Computed values

Within GGA-PBEsol, SrCaO2 in I41/amd is found to have a directionally averaged long-wavelength refractive index of 1.969 and a birefringence (n_e − n_o) of 0.001.

Within GGA-PBEsol, MgAg₂SiS₄ in I4̄2m, No. 121 is found to have a directionally averaged long-wavelength refractive index of 2.470.

ScIn₂GaO₆ in P6̄m2, No. 187 was studied in GGA-PBEsol, where its directionally averaged long-wavelength refractive index equals 2.162 and its birefringence (n_e − n_o) equals -0.009.

KRbNa₂ZrS₃Se in Cm, No. 8 was studied in r²SCAN, where its directionally averaged long-wavelength refractive index equals 1.696.

Pb₂HfZrO₆ in P1, No. 1 was studied in LDA, where its directionally averaged long-wavelength refractive index equals 2.454.

Within GGA-PBEsol, MgCdSe₂ in I4̄2d, No. 122 is found to have a directionally averaged long-wavelength refractive index of 2.428.

Within GGA-PBEsol, Al₈P₇As in P3m1, No. 156 is found to have a directionally averaged long-wavelength refractive index of 2.920.

Ca₂Ga₂Al₂Se₃S₅ in P1, No. 1 was studied in GGA-PBEsol, where its directionally averaged long-wavelength refractive index equals 2.395.

Cs₂Pb₂I₃Cl₂Br in Amm2, No. 38 was studied in GGA-PBEsol (remark: doubtful: two programs disagree under PBEsol), where its directionally averaged long-wavelength refractive index equals 2.265.

Ca₄MgSe₅ in R3̄m, No. 166 was studied in GGA-PBEsol, where its directionally averaged long-wavelength refractive index equals 2.455 and its birefringence (n_e − n_o) equals 0.002.

Within GGA-PBEsol, ScAlO₃ in P2₁/m, No. 11 is found to have a directionally averaged long-wavelength refractive index of 1.889.

BeZnTe2 in I-42d was studied in GGA-PBEsol, where its directionally averaged long-wavelength refractive index equals 2.873 and its birefringence (n_e − n_o) equals -0.033.

Within GGA-PBEsol, Lu₂YAlO₆ in R3̄, No. 148 is found to have a directionally averaged long-wavelength refractive index of 2.054 and a birefringence (n_e − n_o) of -0.157.

CaMg₂P₂O₈ in P3̄, No. 147 was studied in GGA-PBEsol, where its directionally averaged long-wavelength refractive index equals 1.587 and its birefringence (n_e − n_o) equals 0.001.

Ca2PbSe3 in P-3m1 was studied in GGA-PBEsol, where its directionally averaged long-wavelength refractive index equals 2.793.

Within GGA-PBEsol, InAlO₃ in R3̄, No. 148 is found to have a directionally averaged long-wavelength refractive index of 2.044 and a birefringence (n_e − n_o) of 0.016.

AcLuO₃ in Cm, No. 8 was studied in GGA-PBEsol, where its directionally averaged long-wavelength refractive index equals 2.158.

LaSi₂NbO₈ in I4̄m2, No. 119 was studied in GGA-PBEsol, where its directionally averaged long-wavelength refractive index equals 2.151 and its birefringence (n_e − n_o) equals 0.086.

Sn₆SiO₈ in F4̄3m, No. 216 (sheared by +3.38% between the [110] and [001] axes) was studied in r²SCAN (remark: doubtful: the cells may differ in a second way, such as a distortion that only some of them made, so their differences needn't come from the stated change), where its directionally averaged long-wavelength refractive index equals 2.222.

La4Se3O4 in Amm2 (-2.4% biaxial strain in the (010) plane) was studied in GGA-PBEsol (remark: doubtful), where its directionally averaged long-wavelength refractive index equals 3.512.

SrPbSSe in R3m, No. 160 was studied in GGA-PBEsol, where its directionally averaged long-wavelength refractive index equals 2.834.

Within GGA-PBEsol, ZnAl6SnN8 in P-42m is found to have a directionally averaged long-wavelength refractive index of 2.329 and a birefringence (n_e − n_o) of 0.036.

SiO2 in P6322 (+2.25% shear strain between [11-20] and [1-100]) was studied in r²SCAN, where its directionally averaged long-wavelength refractive index equals 1.446. Experiment gives unstrained SiO2 (quartz) a refractive index of 1.544 (at 589 nm, single tabulated index).

Within r²SCAN, SrSn₂TeS₂ in C2, No. 5 (remark: doubtful) is found to have a directionally averaged long-wavelength refractive index of 4.198.